{"formula": "amorphous InGaZnO4 with a low mass density of 5.53 g cm⁻³", "case": "H that isn't a hydroxyl's at an O vacancy holding one H (charge 0; with one electron trapped on metals)", "xc": "LAK on r2SCAN geometries", "remark": "not checked against measurements; a learned potential made the glass; such forms are almost never the stable ones; some sites may ionize in a larger cell", "isotropic ¹H hyperfine coupling (mean over 16 sites) [MHz]": 52, "isotropic ¹H hyperfine coupling (lowest of 16 sites) [MHz]": 4, "isotropic ¹H hyperfine coupling (highest of 16 sites) [MHz]": 196, "scatter (1σ) of the isotropic ¹H hyperfine coupling (over 16 sites) [MHz]": 49, "isotropic ¹H hyperfine coupling (mean over the 3 sites where it's bonded to 1 Ga) [MHz]": 17, "isotropic ¹H hyperfine coupling (mean over the 5 sites where it's bonded to 1 In and 1 Ga) [MHz]": 34}
{"formula": "wurtzite Al0.67Sc0.33N with La on 4.17% of the cation sites", "case": "stress-free, one quasi-random Al30Sc16La2N48 cell", "xc": "HSE06", "remark": "this method missed its lab check", "calculated band gap (counting any defect levels) [eV]": 4.12}
{"formula": "gas-phase reaction S(OMe)2 → SH(OMe) + HCHO", "xc": "r2SCAN-D4//PBE0-D3(BJ)", "remark": "not checked against measurements", "reaction enthalpy at 298 K [kJ/mol]": 49.1}
{"formula": "bare Ru(0001)", "case": "band of the C-H stretch of CH2 bonded to C and three Ru (the lower in wavenumber of 2 such; one mode per cell) at the reacting site before the step Et* + H* → C2H6 (earlier: C2H6 dissociates at a bond to H), 1.0 nm² cell", "xc": "rev-vdW-DF2", "mean length of the stretching bonds [Å]": 1.171}
{"formula": "tetragonal (P42/nmc) HfO2 with Sn on 12.5% of the cation sites", "case": "stress-free, one quasi-random Hf28Sn4O64 cell", "xc": "r2SCAN+rVV10", "remark": "the tetragonal cell is distorted, and is tetragonal only on average", "effective coordination number of Sn": 5.7, "mean bond length of Sn [Å]": 2.062, "effective coordination number of Hf": 6.4, "mean bond length of Hf [Å]": 2.126, "effective coordination number of O": 3.2, "mean bond length of O [Å]": 2.119}
{"formula": "reaction CF3Cl(g) + e⁻ → CF2Cl⁺(g) + F⁻(g) + e⁻", "xc": "PBE0-D3(BJ)//ωB97X-D3(BJ)", "remark": "not checked against measurements", "thermochemical threshold energy at 0 K [eV]": 10.41}
{"formula": "the gas-phase dissociative ionization e⁻ + SiHMe(OEt)2 → SiMe(OEt)2⁺ + H + 2 e⁻", "xc": "B2GP-PLYP-D3(BJ)//ωB97X-D3(BJ)", "remark": "not checked against measurements", "thermochemical threshold energy at 0 K [eV]": 9.65}
{"formula": "a-InGaO (In:Ga = 3:1)", "case": "In atom (bonded to 6 O; 2.45 Å from the defect) at interstitial H (charge -1; as H on metal; nearest metals Ga at 1.5 Å, In at 2.3 Å, In at 2.5 Å, In at 3.3 Å and Ga at 3.4 Å)", "xc": "HSE06 on r2SCAN geometries", "remark": "such values missed their lab check, which had only other elements; a learned potential made the glass; usually not the lowest form at this charge; includes a lasting rearrangement of the glass", "quadrupole coupling C_Q of ¹¹⁵In [MHz]": -278}
{"formula": "gas-phase reaction SiCl3(NEt2) → SiCl3 + NEt2", "xc": "CCSD(T)//PBE0-D3(BJ)", "remark": "not checked against measurements", "bond dissociation enthalpy at 298 K [kJ/mol]": 411.7}
{"formula": "wurtzite AlN", "sg": "P63mc", "case": "vacancy of Al next to interstitial H, charge +1, spin 3/2, about Cs symmetry, nucleus: Al with 4 N at 1.87 to 1.90 Å, 1.9 Å from the atom with the most spin, mean of 2 alike", "xc": "r2SCAN on HSE06 geometries", "remark": "a state with opposed spins is lower; the ground state is unsure", "quadrupole coupling eQVzz/h of ²⁷Al [MHz]": 4.73, "net spin on the atom (in its Voronoi cell) [electrons]": -0.001}
{"formula": "Si-terminated C54-TiSi2(111) slab with one Sb-for-Si substitution in its top atomic layer", "case": "indexed with a < b < c", "xc": "rev-vdW-DF2", "remark": "the clean surface is partly reconstructed", "height of Sb above the clean surface's top atoms [Å]": 0.56, "displacement of Sb from the lattice site [Å]": 0.68, "distance from Sb to the nearest Ti [Å]": 2.79, "distance from Sb to the nearest Si [Å]": 2.83, "Bader charge of Sb [e]": -0.38, "largest displacement of a host atom [Å]": 0.17}
{"formula": "a-InGaZnO (In:Ga:Zn = 2:1:1)", "case": "O atom (bonded to 1 Ga and 2 Zn; 3.21 Å from the defect) at interstitial H (charge +1; as a hydroxyl; nearest metals Ga at 2.5 Å, Zn at 2.6 Å, In at 2.7 Å, Zn at 2.8 Å and In at 3.0 Å)", "xc": "HSE06 on r2SCAN geometries", "remark": "such values missed their lab check; a learned potential made the glass; includes a lasting rearrangement of the glass", "quadrupole coupling C_Q of ¹⁷O [MHz]": 4.05}
{"formula": "reaction WCl5* + Zn* → WCl4* + ZnCl* on the W(110) surface", "xc": "RPBE//rev-vdW-DF2", "remark": "only an estimate, as no saddle converged", "activation barrier from the separately adsorbed reactants [eV]": 0.06}
{"formula": "Sb-substituted Cu(110) (one host atom replaced in the top layer)", "xc": "rev-vdW-DF2", "remark": "this method missed its lab check on pure metals", "substitution energy (Sb taken from gaseous SbH3 minus 3/2 H2, Cu returned to solid Cu) [eV]": -2.67, "segregation energy (from the like site 3.7 Å deep, negative if this site is favored) [eV]": -1.92}
{"formula": "the transition state of the gas-phase reaction MoH2Cp2 + HOSiH2OSiH2OH → MoH(OSiH2OSiH2OH)Cp2 + H2", "case": "singlet path; path: proton relay through the neighboring OH; second reactant: a molecular model of a pair of neighbouring silanols; surface modeled: silica", "xc": "ωB97X-D3(BJ)", "Mo-O distance (forming bond) [Å]": 4.12, "Mo-O Mayer bond order (forming bond)": 0.00, "H-H distance (forming bond) [Å]": 0.80, "H-H Mayer bond order (forming bond)": 0.77, "H-O distance (forming bond) [Å]": 1.78, "H-O Mayer bond order (forming bond)": 0.11}
{"formula": "a-Al2O3 functionalized with OH at 7.2 groups/nm²", "case": "C atom (bonded to O and Co; one of 2 alike) of intact adsorbed CoCp(CO)2, θ = 0.90 nm⁻²", "xc": "r2SCAN+rVV10", "remark": "one small patch, and a learned potential made the glass; the surface is metastable, as it has a lower form", "bond length C-O [Å]": 1.15, "bond length C-Co [Å]": 1.73, "height above the adsorbate-free surface's top heavy atom [Å]": 2.3}
{"formula": "bond scission of adsorbed CH2NH that gives CH2* and NH* on the Si-terminated (111) surface of CoSi2", "xc": "rev-vdW-DF2", "remark": "not checked against measurements", "reaction energy (each species adsorbed separately) [eV]": 0.30}
{"formula": "gas-phase reaction AuMe(PH3) → AuMe + PH3", "xc": "a collision-limit estimate on ωB97M(2)//PBE0-D3(BJ)", "remark": "not checked against measurements", "log10 of an upper bound on the high-pressure rate constant in s⁻¹ (200 °C)": 0.6, "log10 of an upper bound on the high-pressure rate constant in s⁻¹ (300 °C)": 3.4, "log10 of an upper bound on the high-pressure rate constant in s⁻¹ (400 °C)": 5.4}
{"formula": "gas-phase protolysis Mo(CH2CHCH2)Cp(CO)2 + HI → Mo(CH2CHCH2)I(CO)2 + CpH", "xc": "ωB97X-D3(BJ)", "Mo-C distance (reacting bond in the first reactant) [Å]": 2.29, "Mo-C Mayer bond order (reacting bond in the first reactant)": 1.94, "Hirshfeld charge on the Mo in the first reactant [e]": 0.38, "H-I distance (reacting bond in the second reactant) [Å]": 1.61, "H-I Mayer bond order (reacting bond in the second reactant)": 0.99}
{"formula": "Si(NH2)2F-NHSiH3 + N(CH3)4⁺/OH⁻ reaction in water (Si–N cleavage, silicon nitride cluster model)", "case": "3 more waters included explicitly, 1 mol dm⁻³ etchant with its components already associated, proceeds associatively", "xc": "r2SCAN-D4/SMD//B3LYP-D4", "remark": "this method missed its lab check; the change with temperature is unreliable; probably overstates the barrier, as another protonated group would leave first; ωB97M-V's Si-N barriers are far below those from measured etch rates", "log10 of the Eyring rate per bond in s⁻¹ (80 °C, 1 mol/L of preassociated etchant)": 5.1}
{"formula": "M-phase (P21/c) HfO2 (111) film with 8 layers of metal ions and vacuum on both sides", "case": "H2O coverage of 4 per 49 Å² on each side", "xc": "r2SCAN on r2SCAN+rVV10 geometries", "remark": "not checked against measurements; sensitive to the arrangement of H", "magnitude of the difference between its faces' vacuum levels [eV]": 0.00}
{"formula": "wurtzite Al0.75Sc0.25N doped with 8.33% La on the cation sites", "case": "(0001) layer biaxially strained by 0%, one Al32Sc12La4N48 quasirandom cell, no configurational averaging", "xc": "PBEsol", "remark": "the same calculation in r2SCAN+rVV10 missed its lab check", "optical permittivity perpendicular to c": 5.78, "optical permittivity along c": 5.96}
{"formula": "gaseous TeH(vinyl)", "case": "name: hydrido(vinyl)tellurium", "xc": "binary-encounter-Bethe (BEB) theory on Hartree-Fock orbitals with an ωB97M-V threshold", "remark": "not checked against measurements", "peak total electron-impact ionization cross section [Å²]": 10.5, "electron energy at the peak of the ionization cross section [eV]": 60}
{"formula": "cyclo[C(CH3)CH2CH2CH2CH2] adsorbed on Rh(211)", "xc": "rev-vdW-DF2", "shortest bond from adsorbate C to surface Rh [Å]": 2.11, "shortest bond from adsorbate H to surface Rh [Å]": 1.84, "longest C-C bond length within the adsorbate [Å]": 1.54, "C-H bond length within the adsorbate [Å]": 1.25}